Simulation summary

tetragonal Ag1 Al2 Fe1 (P4/mmm, no. 123) / r2SCAN meta-GGA / largest atom-resolved magnetic moment 1.09 Bohr magnetons / saturation magnetisation μ_0M_s 0.00 T / absolute value of the spin polarization at E_F 0.00 % / FM stabilisation energy against the most favourable competing order -17 meV per magnetic atom
orthorhombic Ba2 Mo2 N4 Sn1 (Cmcm, no. 63) / r2SCAN meta-GGA (remark: the magnetic order is undecided) / largest atom-resolved magnetic moment 0.21 Bohr magnetons / saturation magnetisation μ_0M_s 0.07 T / absolute value of the spin polarization at E_F 8 % / FM stabilisation energy against the most favourable competing order 1 meV per magnetic atom
rhombohedral Co1 Hf1 V2 (R3m, no. 160) / r2SCAN meta-GGA / largest atom-resolved magnetic moment 1.46 Bohr magnetons / saturation magnetisation μ_0M_s 0.20 T / absolute value of the spin polarization at E_F 19 %
CrV3O7 (P-1) / r²SCAN+U (remark: the magnetic order is undecided) / largest atom-resolved magnetic moment 2.42 Bohr magnetons / saturation magnetisation μ_0M_s 0.74 T / FM stabilisation energy against the most favourable competing order 0.0 meV per magnetic atom
tetragonal La2 Mn1 N2 P1 (P4/mmm, no. 123) / r2SCAN meta-GGA / largest atom-resolved magnetic moment 2.93 Bohr magnetons / saturation magnetisation μ_0M_s 0.00 T / FM stabilisation energy against the most favourable competing order -253.7 meV per magnetic atom
monoclinic Cu2 O6 Se1 Si1 (P2_1/c, no. 14) / r²SCAN+rVV10 / largest atom-resolved magnetic moment 0.67 Bohr magnetons / FM stabilisation energy against the most favourable competing order -19 meV per magnetic atom
TiAg5Hg (P4mm) / r2SCAN meta-GGA (remark: the magnetic order is undecided) / largest atom-resolved magnetic moment 1.10 Bohr magnetons / saturation magnetisation μ_0M_s 0.09 T / absolute value of the spin polarization at E_F 14 % / FM stabilisation energy against the most favourable competing order -1 meV per magnetic atom
CoMn2O5 (Cc) / r²SCAN+U / largest atom-resolved magnetic moment 2.63 Bohr magnetons / saturation magnetisation μ_0M_s 0.00 T / FM stabilisation energy against the most favourable competing order -34 meV per magnetic atom
hexagonal Ga4 Mn1 N4 V7 (P6_3mc, no. 186) / r2SCAN meta-GGA / largest atom-resolved magnetic moment 3.14 Bohr magnetons / saturation magnetisation μ_0M_s 0.16 T / absolute value of the spin polarization at E_F 42 % / FM stabilisation energy against the most favourable competing order 22.3 meV per magnetic atom
orthorhombic Co2 Mg1 O3 (Cmmm, no. 65) / HSE06 hybrid DFT / largest atom-resolved magnetic moment 2.61 Bohr magnetons / saturation magnetisation μ_0M_s 0.00 T / FM stabilisation energy against the most favourable competing order -75 meV per magnetic atom
rhombohedral Ni3Pt2Cm4Hf5Ge4As2F10 (R3m, no. 160) / HSE06 hybrid DFT / largest atom-resolved magnetic moment 6.49 Bohr magnetons / saturation magnetisation μ_0M_s 0.68 T
triclinic Mn2 Mo1 O6 (P-1, no. 2) / HSE06 hybrid DFT / largest atom-resolved magnetic moment 3.26 Bohr magnetons / saturation magnetisation μ_0M_s 0.00 T / FM stabilisation energy against the most favourable competing order -36 meV per magnetic atom
trigonal Fe5 Pd1 (P-3m1, no. 164) / r2SCAN meta-GGA / largest atom-resolved magnetic moment 3.06 Bohr magnetons / saturation magnetisation μ_0M_s 2.27 T / absolute value of the spin polarization at E_F 33 % / FM stabilisation energy against the most favourable competing order 102 meV per magnetic atom
monoclinic Bi5 Co6 Cs1 O17 (C2, no. 5) / r²SCAN+rVV10 / largest atom-resolved magnetic moment 2.60 Bohr magnetons / saturation magnetisation μ_0M_s 0.00 T / FM stabilisation energy against the most favourable competing order -235 meV per magnetic atom
tetragonal Ni1 Pd2 Zn1 (P4/mmm, no. 123) / r2SCAN meta-GGA / largest atom-resolved magnetic moment 0.84 Bohr magnetons / saturation magnetisation μ_0M_s 0.00 T / absolute value of the spin polarization at E_F 0.00 % / FM stabilisation energy against the most favourable competing order -24 meV per magnetic atom
trigonal Ga1 P3 Y2 (P3m1, no. 156) / r²SCAN+rVV10 (remark: the magnetic order is undecided) / largest atom-resolved magnetic moment 0.14 Bohr magnetons / saturation magnetisation μ_0M_s 0.00 T / absolute value of the spin polarization at E_F 10 %